First-principles data

crystal & space group & case & theory & result \\
\hline
CoPd2AuIn2 & P-4m2 & - & PBEsol & ΔE$_{f}$ -0.1 eV atom⁻¹ \\
tantalum titanium phosphide (TaTi$_{3}$P$_{4}$) & C2, no. 5 & - & PBEsol & average volume per atom 15 A^3/atom \\
intermetallic SrPtCd$_{6}$ & P4/mmm, no. 123 & - & r²SCAN & average volume per atom 25 A^3/atom \\
NiAgCu2 & P2/m & +1% biaxial strain in the (100) plane & PBEsol & average volume per atom 13 A^3/atom \\